[B3LYP-D4/C-PCM with 12 explicit outer waters] [MoOF4(H2O)] dissolved in water, octahedral, singlet: ⟨d(Mo–F)⟩ = 1.876 Å, average Mo–O distance to the oxo ligands = 1.665 Å, average Mo–OH₂ bond length = 2.218 Å, number of H-bonds donated to outer-shell waters = 2, total number of HBs accepted from the outer solvating waters = 3
[B3LYP-D4/C-PCM with 12 explicit outer waters] [MoOF3(OH)2]2- (solvent: water), octahedral, doublet: ⟨d(Mo–F)⟩ = 2.059 Å, average Mo–O distance to the oxo ligands = 1.709 Å, average Mo–OH bond length = 1.964 Å, number of H-bonds donated to outer-shell waters = 2, total number of HBs accepted from the outer solvating waters = 8